Simulation summary

| compound | space group | case | theory | ionization energy [eV] |
|---|---|---|---|---|
| HfZrO<sub>4</sub> | #59 | (100) facet, 7.1 Å thick film | PBEsol | 5.85 |
| Li<sub>4</sub>NH | - | (001) surface slab, ~10 Å thick, outermost Li replaced by Ag | PBE0@PBE | 5.94 |